[transition-state theory on rev-vdW-DF2//r2SCAN+rVV10 (no better than guessing on published processes)] H-passivated Si(100)-2×1 surface (one H per dimer atom) relative to amorphous SiO2 with 4.1 OH groups per nm², initial uptake of SiH2I2 with no inhibitor, under 10 Pa of precursor (remark: this method missed its lab check on sticking probabilities; first steps on ideal surfaces, not a film's selectivity; one patch of a glass that a learned potential made; the limits are for a further step that takes 1 s or no time; the slab has a lower form; this approach missed its lab check on selectivity; uptake on H-terminated Si is rough): lower limit of the log10 uptake rate ratio (H-terminated Si/SiO2) at 250 °C = -7.2, lower limit of the log10 uptake rate ratio (H-terminated Si/SiO2) at 400 °C = -5.3, lower limit of the log10 uptake rate ratio (H-terminated Si/SiO2) at 550 °C = -4.2, log₁₀ of the H-terminated Si to SiO2 uptake-rate ratio at 250 °C (upper limit) = -5.4, log₁₀ of the H-terminated Si to SiO2 uptake-rate ratio at 400 °C (upper limit) = -3.9, log₁₀ of the H-terminated Si to SiO2 uptake-rate ratio at 550 °C (upper limit) = -3.0